- hafnium titanate (space group Pmma), 2/2 superlattice: PBEsol atomic volume 12.6 Å3/atom
- cadmium diiodide, nanosheet, bilayer, 0° twist, I over deeper-lying I: PBE+D3(BJ) electron affinity 3.91 eV
- NiIr (space group Pmmm), 3 + 3 superlattice: PBE ΔE<sub>f</sub> 0.03 eV per atom
- GeSb2Se4, sheet: LDA (remark: doubtful) ionisation energy 4.92 eV